| crystal | symmetry | theory | remark | energy of mixing ΔE_mix (reference states: CaGa2Sn and CaGa2Ge, both in space group P4/mmm) [meV atom⁻¹] |
|---|---|---|---|---|
| Ca4Ga8SnGe3 | I4/mmm, tetragonal | AM05 | doubtful: it includes the strain energy of another functional's geometry | 4.107 |